boron antimonide (BSb) in P6_3/mmc, hexagonal by rev-vdW-DF2 => formation enthalpy 0.86 eV/atom
Mg4SnSiO8 in P3m1, trigonal by MACE-MPA-0 (machine-learned potential) => formation enthalpy -2.55 eV/atom
TiPt2SeTe5 in P3m1 by PBE+D3(BJ) => formation enthalpy -0.52 eV/atom
RbAgF3 in Pm-3m by GGA-PBEsol => formation enthalpy -1.88 eV/atom